- rhombohedral LaNa3Cl6 [R-3], (11-20) face, d_slab = 3.5 Å: hybrid DFT (HSE06) computed smallest direct gap 5.662 eV
- monoclinic PtSn3S5Se3 [Pm], tellurium-on-sulfur substitution (site 1 of 5), substitution level 1/10: PET-OMat-S+D3(BJ) (machine-learned potential) substitution energy 0.81 eV
- tetragonal AuZr4Ge [P4/mcc], (101) face, d_slab = 4.2 Å: HSEsol work function 3.81 eV
- trigonal ZnMgSe2 [P3m1]: DFT (r2SCAN) lattice constant a 4.101 Å, lattice constant c 6.719 Å
- tetragonal Pb2Lu [I4/mmm], (101) face, d_slab = 10.9 Å: r2SCAN+rVV10+SOC work function 3.84 eV
- RbSrCl2Br [P4/mbm], (100) surface, 3.8 Å film: hybrid DFT (HSE06) ionization potential 7.05 eV
- orthorhombic Al2ZnCu2 [Pmmn], (100) face, d_slab = 6.1 Å: SevenNet-l3i5 (machine-learned potential) surface energy 1.16 J/m2
- cubic SnCu4Sr [F-43m], silver-on-copper substitution, substitution level 1/16: SCAN+rVV10 (remark: doubtful: it includes the strain energy of another functional's geometry) substitution energy -0.05 eV
- TaCoSi [Pnma], neutral Co-on-Ta antisite, 24-atom cell, from the pure elements: MACE-MPA-0 (machine-learned potential) formation energy 1.85 eV
- orthorhombic GaZn6Ag3B2O12 [I222]: MACE-MPA-0 (machine-learned potential) formation energy -1.51 eV/atom
- hexagonal Pt3SrSi2 [P63/mmc], neutral silicon-on-platinum antisite (12-fold site), 36 atoms per supercell: DFT (r2SCAN) mean outward shift of the defect site's first shell of neighbours -0.008 Å, largest shift of a host atom 0.120 Å
- tetragonal Cs2GeCl4Br2 [I4/mmm], (100) face, d_slab = 11.1 Å: AM05 ionization potential 6.32 eV
- monoclinic Al4CuPtCaSr [Pm]: DFT (r2SCAN) lattice constant a 4.180 Å, lattice constant b 7.231 Å, lattice constant c 5.895 Å, density 4.926 g/cm³, mean distance to the nearest neighbour 2.640 Å, mean distance from Sr to its 15 nearest neighbours 3.417 Å
- tetragonal NbScSi [P4/nmm], (100) face, d_slab = 9.6 Å: DFT (LDA) (remark: doubtful: it includes the strain energy of another functional's geometry) surface energy 2.20 J/m2
- WMo2Al [P42/mmc]: r2SCAN-L density of states within about 0.4 eV of the Fermi level 0.433 states/eV per atom
- hexagonal Nb4B2SnS [P-6m2], (11-20) face, d_slab = 4.9 Å: r2SCAN+SOC work function 4.07 eV